Within GGA-PBEsol, the (100) surface plane of CsCu₂Cl₂I [P2₁/m, monoclinic] (slab thickness = 14.1 Å) is found to have an ionization energy of 4.49 eV. Within HISS, the (110) surface plane of lanthanum(III) selenide [P2₁/m, monoclinic] (slab thickness = 11.3 Å) is found to have an ionization energy of 6.32 eV.